DFT results

Crystal	Symmetry	Method	Result
GaB3N3As	R3m	BEEF-vdW	volume 9.4 Å³/atom
Mg₃Cd₂ZnTe₆	P3m1, trigonal	r²SCAN+D3(BJ)-ATM	formation energy -0.77 eV/atom